Computed values

## LaSn6Ru3IrTe6 (space group R-3, No. 148)
r²SCAN results
bulk modulus: 88 GPa